| crystal | system | method | remark | reaction energy of ligand uptake [eV] |
|---|---|---|---|---|
| 6-fold site of α-AlF3(01-12) | reaction Al* + F* + Htfac(g) → Al(tfac)* + HF(g) (tfac = trifluoroacetylacetonate) at a top Al atom (originally bonded to 6 F), 1.92 nm² cell | HSE06-D3(BJ)//r²SCAN+rVV10 | not checked against measurements | -1.22 |